First-principles data

AM05 run on thallium sodium silver selenide (Tl2Na3Ag3Se4) in Cm, No. 8 finished: energy of formation = -0.46 eV/atom